* SiO₂(101) surface (α-cristobalite) bearing 4.9 OH/nm² as single silanols, reaction O-SbCl2* + H2O + H2O → O-SbCl(OH)* + HCl + H2O (co-reactant's ligand exchange; following O-H* + SbCl3 → O-SbCl2* + HCl; the grafted Sb is bonded to one O of the surface), 1.63 nm² supercell: transition-state theory on RPBE//r2SCAN+rVV10 (remark: r2SCAN+rVV10 missed its lab check on barriers; the products lie above the transition state; the saddle may be that of another motion) log10 of the rate constant in s⁻¹ from the adsorbed state at 100 °C 2.5, log10 of the rate constant in s⁻¹ from the adsorbed state at 200 °C 4.4, log10 of the rate constant in s⁻¹ from the adsorbed state at 300 °C 5.6, log10 of the rate constant in s⁻¹ from the adsorbed state at 400 °C 6.5
* m-HfO₂, pair made of substitutional niobium on the hafnium site and substitutional scandium on the hafnium site (Nb_Hf–Sc_Hf), charge -1, spin 1/2, about C1 symmetry, nucleus: Hf with 7 O at 2.05 to 2.25 Å, 3.4 Å from the atom with the most spin: HSE06 (remark: hardly checked against measurements for such a metal; the isotropic part lacks core polarization) A_iso(¹⁷⁷Hf) 5.65 MHz, ¹⁷⁷Hf anisotropic hyperfine parameter b (A∥ = a + 2b) 0.52 MHz
* vitreous Al₃O₃N, reaction Al-O + HBr → Al-Br + H-O of one molecule with one Al-O bond, a single 1.84 Å bond taken as typical, Al under attack has 4 Al–O and 1 Al–N bonds, leaving O bridges 3 Al with angles of 95° and 122° to the attacked bond: r2SCAN on r2SCAN+rVV10 geometries (remark: not checked against measurements; a learned potential made the glass; other bonds change too; the search is unsure in glasses with a metal) energy of the pre-reaction complex relative to the gas-phase molecule and the bare glass 4.29 eV
* clean Rh(111) surface after uptake of 16.1 O atoms/nm², removal of one surface atom as Rh(g), 0.75 nm² supercell: RPBE//r2SCAN+rVV10 (remark: not checked against measurements; an upper bound; its electronic state is in doubt; r2SCAN+rVV10's magnetism here may be an artefact) removal energy at the easiest site found, with any ligands taken from the surface 5.48 eV
* 6-cation-layer rutile (P42/mnm) TiO₂(110) slab in vacuum, bare 2×1 slab cell with 2 N on O sites and 1 vacant O site per 38 Å² cell, dopants in the outermost cation layer: one-shot HSE06 on r2SCAN+rVV10 orbitals and geometries (remark: not checked against measurements) reaction energy for N doping by NH₃ with H₂O given off 2.279 eV per N
* 4H-SiC in P6₃mc, No. 186, pair made of substitutional boron on the carbon site and substitutional germanium on the silicon site (B_C–Ge_Si), 4H polytype, charge +1, spin 1, on the hexagonal site of Si and the quasi-cubic site of C, about C1 symmetry, nucleus: C with 4 Si at 1.88 to 1.90 Å, 3.04 Å from the atom with the most spin: PBEsol on HSE06 geometries (remark: the ground state is unsure) isotropic ¹³C hyperfine coupling constant 3.69 MHz, dipolar ¹³C hyperfine coupling constant T (A∥ = a_iso + 2T) 2.92 MHz, spin density integrated over the atom's Voronoi cell 0.070 electrons
* I adsorbed on clean InP(110), coverage 2.7 nm⁻², reaction I(g) → I(surface), 1.47 nm² supercell: rev-vdW-DF2//r2SCAN+rVV10 (remark: r2SCAN+rVV10 missed its lab check on metals; a rebuilt layer, which a real surface needn't reach) integral reaction energy at this coverage, averaged from zero coverage -2.43 eV
* amorphous In-Ga-O with In:Ga = 1:2, O atom (bonded to 2 In and 2 Ga; 3.35 Å from the defect) at an O vacancy (charge +2; the missing O was bonded to 1 In and 2 Ga; nearest metals Ga at 2.1 Å, In at 2.1 Å, Ga at 2.2 Å, Ga at 2.6 Å and Ga at 3.4 Å): HSE06 on r2SCAN geometries (remark: such values missed their lab check; a learned potential made the glass) ¹⁷O quadrupole coupling constant (C_Q) -3.73 MHz
* zincite (ZnO), substitutional arsenic on the zinc site (As_Zn), total spin moment of 0 μB in the +3 charge state and 1 μB in the +2 charge state: HSE06 (remark: one charge is never the lowest (negative U); from an extrapolated curve; such barriers missed their lab check, and real ones can be far lower) classical thermal barrier for electron capture from the 1D configuration-coordinate model, starting charge state +3 0.12 eV, Marcus electron-capture barrier, q = +3 0.16 eV, Marcus-theory energy barrier to hole capture, initial charge +2 0.16 eV
* diamond cubic Si in Fd-3m, C on Si's site next to Zn on Si's site, in its lowest form at each charge: DD-r2SCAN (remark: the spin is unsure) transition level ε(1-/0) measured from the VBM 0.33 eV, pressure derivative of the (0/-1) level position above the valence-band maximum -7 meV/GPa, pressure dependence of the (0/-1) level depth below E_C, d(E_C − E_T)/dP -10 meV/GPa
* zinc-blende GaSb in F-43m, Be on Ga's site, charge -1, Td symmetry, local vibrational mode: the only one, 3-fold degenerate: RPBE at r2SCAN's lattice harmonic wavenumber for a supercell of 64 lattice sites with single-k-point sampling 440 1/cm
* aqueous-phase hydrolysis of the Ge-Si linkage by H₃O⁺ in the GeH(OH)₂-SiH₃ cluster representing SiGe, dissociative mechanism, 3 additional explicit waters, etchant concentration 1 mol/L: ωB97M-V/SMD//B3LYP-D4 (remark: this method missed its lab check; probably too high, as the hydronium must stay beside the bond) E_elec(RC) rel. to isolated reactants -45.7 kJ/mol, electronic energy of the first transition state relative to the separated reactants (Ge-Si breaks and H transfer) 152.0 kJ/mol, electronic energy of the intermediate relative to the separated reactants (with the bond broken and nothing in its place) 80.5 kJ/mol, electronic energy of the post-reaction complex with respect to the separated reactants -54.8 kJ/mol
* a free-standing (001) film of 6 cation layers cut from monoclinic (P21/c) Hf0.5Zr0.5O2, Hf and Zr in alternate planes, 2×1 cell, bare, doped with 2 Lu for Hf and 1 O vacancy per 53 Å² cell, dopants in the outermost cation layer at the face with the lower vacuum level before doping: r2SCAN on r2SCAN+rVV10 geometries (remark: the same calculation in r2SCAN+rVV10 missed its lab check) E_seg of Lu from mid-film, negative = favorable -0.543 eV per Lu
* BN in F-43m, No. 216, pair made of substitutional oxygen on the nitrogen site and substitutional silicon on the boron site (O_N–Si_B), charge +1, spin 1/2, about Cs symmetry, nucleus: Si with 1 O at 1.66 Å and 3 N at 1.69 to 1.75 Å, part of the defect, 2.54 Å from the atom with the most spin: r2SCAN on HSE06 geometries (remark: this charge is never the stable one; the isotropic part lacks core polarization) ²⁹Si isotropic hyperfine coupling constant -127 MHz, anisotropic part b of the silicon-29 hyperfine interaction (where A∥ = a + 2b) -19.4 MHz
* clean Ag(111) surface after uptake of 4.6 Br atoms/nm², removal of one surface atom as Ag(g), 0.86 nm² supercell: rev-vdW-DF2//r2SCAN+rVV10 (remark: not checked against measurements; an upper bound) removal energy at the easiest site found, with any ligands taken from the surface 3.10 eV
* gaseous CoMe(CO)3, name: tricarbonyl(methyl)cobalt: CCSD(T)//ωB97X-D3(BJ) (remark: not checked against measurements; a ground state's spin is unsure; spin-contaminated) adiabatic electron affinity 1.41 eV
* monoclinic ZrO₂ in P2₁/c, No. 14, pair made of substitutional nitrogen on the oxygen site and substitutional titanium on the zirconium site (N_O–Ti_Zr), charge 0, spin 1/2, on the O site with 3 Zr at a mean 2.09 Å, about C1 symmetry, nucleus: Zr with 6 O at 2.03 to 2.28 Å and 1 N at 2.24 Å, 2.24 Å from the atom with the most spin: HSE06 (remark: hardly checked against measurements for such a metal; this charge is never the stable one; the isotropic part is numerically unsure by about 3 MHz; the isotropic part lacks core polarization) ⁹¹Zr principal hyperfine coupling constant of smallest magnitude 7.81 MHz, intermediate-magnitude principal value of the ⁹¹Zr hyperfine tensor 8.77 MHz, largest-magnitude principal value of the ⁹¹Zr hyperfine tensor 9.72 MHz
* β-Ga₂O₃, pair made of substitutional zinc on the gallium site and the oxygen vacancy (Zn_Ga–V_O), ground-state configuration in each charge state: HSE06 (remark: not checked against measurements) hydrostatic strain-induced shift in formation energy for charge state q = +1 at ΔV/V = -1.5%, with E_F at the valence band maximum 72 meV, hydrostatic strain-induced shift in formation energy for charge state q = +1 at ΔV/V = +1.5%, with E_F at the valence band maximum -78 meV, change in defect formation energy at -2% biaxial strain in the (001) plane for charge state +1, with the Fermi level at the VBM 95 meV, change in defect formation energy at +2% biaxial strain in the (001) plane for charge state +1, with the Fermi level at the VBM -43 meV, ΔE_f (q = +1, E_F = E_VBM) at -1% strain under uniaxial stress along [100] -31 meV, ΔE_f (q = +1, E_F = E_VBM) at +1% strain under uniaxial stress along [100] 29 meV
* hydroxylated α-Al₂O₃(0001) surface with 15.3 bridging OH groups per nm², surface O atom (bonded to H and Al, and to Al of the adsorbate; donating an H bond to O; 0.2 Å above the adsorbate-free surface's top heavy atom) beside the adsorbed product of the step O-AlMe2* + O → O-AlMe(CH2)* + OH (earlier: AlMe3 monomer binds at O-H and loses Me as CH4), surface concentration Γ = 0.73 nm⁻²: r2SCAN ΔSCF on r2SCAN+rVV10 geometries (remark: its lab check passed, but had no case like this; the product may have lower forms) BE(O 1s) relative to E_vac of the surface prior to adsorption (single-line experimental calibration) 536.19 eV, O 1s relative binding energy (substrate line set to zero) 1.95 eV, O 1s CLS in the initial-state approximation, relative to the substrate peak 1.42 eV, final-state contribution to the O 1s core-level shift relative to the substrate peak 0.53 eV
* vitreous GeSe, reaction Ge-Ge + HF → Ge-F + H-Ge of one molecule with one Ge-Ge bond, at one representative 2.53 Å bond, attacked Ge coordinated to 2 Se and 2 Ge, leaving Ge coordinated to 2 Se and 2 Ge at 95°, 108° and 139° to that bond: PBE0-D3(BJ) on r2SCAN+rVV10 geometries (remark: the same calculation in r2SCAN+rVV10 missed its lab check on reaction energies; a learned potential made the glass; other bonds change too) Δ_rE relative to the infinitely separated molecule and glass, negative if exoergic 0.54 eV
* AlN(0001), with three F for every four top Al atoms, after replacing 1.0 N per nm² by 3 F each, 1.00 nm² cell: r2SCAN+rVV10 (remark: a rebuilt layer, which a real surface needn't reach; the polar slab has an unscreened field) VBM of the upper half of the slab vs. vacuum -8.80 eV, LUMO energy of the top half of the slab with respect to the vacuum level -3.82 eV
* near-interface V_Si at SiO₂/4H-SiC(1-100), in 4H-SiC, 5.5 Å from interface 1, site coordinated by 4 C: HSE06 (remark: one site in one model; this method missed its lab check) spacing of the (q/q−1) and (q+1/q) charge transition levels, U_eff = ε(q/q−1) − ε(q+1/q), at q = -2 0.41 eV, spacing of the (q/q−1) and (q+1/q) charge transition levels, U_eff = ε(q/q−1) − ε(q+1/q), at q = -3 0.45 eV
* gaseous MoO2(NH2)(iPr-amd), name: amido(N,N'-diisopropylacetamidinato)dioxomolybdenum: ωB97M-V without VV10//ωB97X-D3(BJ) electric dipole moment 5.64 D
* NH₃ adsorbed on the Ru(10-15) surface with 1.8 preadsorbed EtCp ligands per nm², supercell area of 1.69 nm²: r2SCAN+rVV10//rev-vdW-DF2 (remark: the same calculation in rev-vdW-DF2 missed its lab check on clean surfaces; the clean surface's cell may differ in width) adsorption energy penalty vs. the clean surface (positive = weaker binding) 0.39 eV